[r2SCAN+rVV10 shifted to the HSE06 gap] orthorhombic cesium thallium niobium selenide CsTl2NbSe4 (space group I222): refractive index at 589 nm (along a) = 3.43, refractive index at 589 nm (along b) = 3.29, refractive index at 589 nm (along c) = 2.57
[r2SCAN+U shifted to the HSE06 gap] monoclinic potassium molybdenum fluoride K3MoF8 (space group C2/c): refractive index at 589 nm (along b) = 1.53, refractive index at 589 nm (along c) = 1.55, refractive index at 589 nm (perpendicular to the bc plane) = 1.56
[r2SCAN shifted to the HSE06 gap] Cs2TaClF6 (space group C2/m): refractive index at 589 nm (perpendicular to the ab plane) = 1.54, refractive index at 589 nm (along a) = 1.56, refractive index at 589 nm (along b) = 1.56
[r2SCAN shifted to the HSE06 gap] monoclinic Na2HoSbS4 (space group P2/m): refractive index at 589 nm (nearly perpendicular to the ab plane) = 2.67, refractive index at 589 nm (along b) = 3.03, refractive index at 589 nm (at 5° from a) = 3.08
[r2SCAN shifted to the HSE06 gap] RbScAs2O7 (space group P21/c): refractive index at 589 nm (at 12° from a) = 1.68, refractive index at 589 nm (along b) = 1.69, refractive index at 589 nm (at 29° from c) = 1.71
[r2SCAN+U+rVV10 shifted to the HSE06 gap] monoclinic zinc manganese chloride ZnMnCl4 (space group P2/m): refractive index at 589 nm (perpendicular to the ab plane) = 1.84, refractive index at 589 nm (along b) = 1.89, refractive index at 589 nm (along a) = 1.89
[r2SCAN shifted to the HSE06 gap] InPaGe2O8 (space group I-4m2): refractive index at 589 nm (across c) = 1.99, refractive index at 589 nm (along c) = 2.06
[r2SCAN+rVV10 shifted to the HSE06 gap] orthorhombic Rb2CuICl3 (space group Aea2): refractive index at 589 nm (along a) = 2.00, refractive index at 589 nm (along b) = 2.00, refractive index at 589 nm (along c) = 2.05
[r2SCAN+U shifted to the HSE06 gap] monoclinic copper iron gold oxide CuFeAu2O6 (space group C2/c): refractive index at 589 nm (along b) = 3.46, refractive index at 589 nm (at 38° from a) = 3.71, refractive index at 589 nm (at 38° from c) = 3.90
[r2SCAN+U+rVV10 shifted to the HSE06 gap] Rb3V2Cl9 (space group P63/mmc): refractive index at 589 nm (across c) = 1.82, refractive index at 589 nm (along c) = 1.83
[r2SCAN shifted to the HSE06 gap] α-Bi2O3 (space group P2_1/c): refractive index at 589 nm (along b) = 2.45, refractive index at 589 nm (along c) = 2.50, refractive index at 589 nm (perpendicular to the bc plane) = 2.57; vs measured: refractive index = 2.42 (α (bismite), at 589 nm), refractive index = 2.43 (α, at 589 nm)
[r2SCAN+rVV10 shifted to the HSE06 gap] monoclinic lithium plutonium chloride Li2PuCl8 (space group C2/m): refractive index at 589 nm (along b) = 1.69, refractive index at 589 nm (at 5° from a) = 1.73, refractive index at 589 nm (nearly perpendicular to the ab plane) = 1.96
[r2SCAN+rVV10 shifted to the HSE06 gap] orthorhombic sodium lithium lead bromide NaLiPbBr4 (space group Imma): refractive index at 589 nm (along a) = 1.99, refractive index at 589 nm (along b) = 2.00, refractive index at 589 nm (along c) = 2.02
[r2SCAN+rVV10 shifted to the HSE06 gap] monoclinic strontium protactinium scandium arsenide Sr2PaScAs4 (space group P2/m): refractive index at 589 nm (at 31° from c) = 3.41, refractive index at 589 nm (at 12° from a) = 4.05, refractive index at 589 nm (along b) = 4.18
[r2SCAN+rVV10 shifted to the HSE06 gap] orthorhombic cesium silver copper chloride Cs2AgCuCl4 (space group Fddd): refractive index at 589 nm (along a) = 1.77, refractive index at 589 nm (along b) = 1.75, refractive index at 589 nm (along c) = 1.73
[r2SCAN+rVV10 shifted to the HSE06 gap] monoclinic potassium yttrium plutonium selenide K3YPu2Se6 (space group C2/m): refractive index at 589 nm (perpendicular to the ab plane) = 2.15, refractive index at 589 nm (along a) = 2.36, refractive index at 589 nm (along b) = 2.40
[r2SCAN shifted to the HSE06 gap] orthorhombic calcium aluminum oxide Ca2Al2O5 (space group Ima2): refractive index at 589 nm (along a) = 1.78, refractive index at 589 nm (along b) = 1.77, refractive index at 589 nm (along c) = 1.76
[r2SCAN+rVV10 shifted to the HSE06 gap] tetragonal CsSbCl4F2 (space group P4_2/m): refractive index at 589 nm (across c) = 1.58, refractive index at 589 nm (along c) = 1.64
[r2SCAN+rVV10 shifted to the HSE06 gap] Ba4TiSb4 (space group P42/nmc): refractive index at 589 nm (across c) = 3.25, refractive index at 589 nm (along c) = 2.94
[r2SCAN+U shifted to the HSE06 gap] LaYCr2O8 (space group I-4m2): refractive index at 589 nm (across c) = 2.35, refractive index at 589 nm (along c) = 2.42
[r2SCAN+rVV10 shifted to the HSE06 gap] rhombohedral sodium lithium plutonium iodide Na2LiPuI6 (space group R3): refractive index at 589 nm (across c) = 1.93, refractive index at 589 nm (along c) = 1.95
[r2SCAN shifted to the HSE06 gap] trigonal Fr3Am(PO4)2 (space group P-3m1): refractive index at 589 nm (across c) = 1.70, refractive index at 589 nm (along c) = 1.68
[r2SCAN shifted to the HSE06 gap] triclinic ThP4O12 (space group P-1): refractive index at 589 nm (at 42° from b) = 1.61, refractive index at 589 nm (at 34° from c) = 1.63, refractive index at 589 nm (at 39° from a) = 1.64
[r2SCAN shifted to the HSE06 gap] tetragonal Zn2GeSiAs4 (space group I-4): refractive index at 589 nm (across c) = 4.00, refractive index at 589 nm (along c) = 4.14
[r2SCAN+rVV10 shifted to the HSE06 gap] trigonal WMo2Te4Se2 (space group P3m1): refractive index at 589 nm (across c) = 4.76, refractive index at 589 nm (along c) = 3.74
[r2SCAN shifted to the HSE06 gap] rhombohedral BaCd(SeO4)2 (space group R-3): refractive index at 589 nm (across c) = 1.81, refractive index at 589 nm (along c) = 1.77
[r2SCAN+U shifted to the HSE06 gap] Bi2MnGaO6 (space group P1): refractive index at 589 nm (at 55° from c) = 2.36, refractive index at 589 nm (at 17° from b) = 2.47, refractive index at 589 nm (at 12° from a) = 2.51
[r2SCAN+U shifted to the HSE06 gap] Mg14CoFeO16 (space group Pmmm): refractive index at 589 nm (along a) = 1.78, refractive index at 589 nm (along b) = 1.78, refractive index at 589 nm (along c) = 1.76
[r2SCAN+rVV10 shifted to the HSE06 gap] tetragonal Cs2CeBr2Cl4 (space group I4/mmm): refractive index at 589 nm (across c) = 1.86, refractive index at 589 nm (along c) = 1.95
[r2SCAN shifted to the HSE06 gap] monoclinic Hg2Mo2TeO9 (space group P2_1/c): refractive index at 589 nm (along b) = 2.41, refractive index at 589 nm (at 41° from c) = 2.41, refractive index at 589 nm (at 38° from a) = 2.60
[r2SCAN+rVV10 shifted to the HSE06 gap] MoO2(HPO4)·H2O (space group P21/m): refractive index at 589 nm (along b) = 1.75, refractive index at 589 nm (perpendicular to the bc plane) = 1.79, refractive index at 589 nm (along c) = 1.90
[r2SCAN+rVV10 shifted to the HSE06 gap] tetragonal PbAcO2Cl (space group I4mm): refractive index at 589 nm (across c) = 2.15, refractive index at 589 nm (along c) = 2.12